DFT results

Calculations on Ge on Ru's site in amorphous Ru37Ta37N26 (mean over sites) with r2SCAN (remark: not checked against measurements; a learned potential made the glass; some hops end in hardly any well; some hops differ from the host atom's; only 1 site gave a value; sites were chosen for an easy hop of the host's atom) yield a ΔEa vs Ru self-diffusion, vacancy hop (barrier difference − binding) of -0.60 eV.

With RPBE on r2SCAN geometries, we obtain for In substituting for Ru in amorphous Ru50Zr50 (mean value over the sites sampled) (remark: the same calculation in r2SCAN missed its lab check; a learned potential made the glass; some hops differ from the host atom's; sites were chosen for an easy hop of the host's atom) a ΔEa vs Ru self-diffusion, vacancy hop (barrier difference − binding) of -0.25 eV.